First-principles data

Bi$_2$Sr$_2$CaCu$_2$O$_8$ in I4/mmm by SevenNet-l3i5 (machine-learned potential) (remark: doubtful: it includes the strain energy of another functional's geometry) -> ΔE$_f$ -1.65 eV atom⁻¹